First-principles data

Within r2SCAN meta-GGA, the (110) surface of Cr3BeSiB4 (space group Imm2) is found to have a surface energy of 2.11 J/m2.

SiAs₁₂O₂₀ (space group I4̄) was studied in HSEsol, where its formation energy equals -1.38 eV/atom.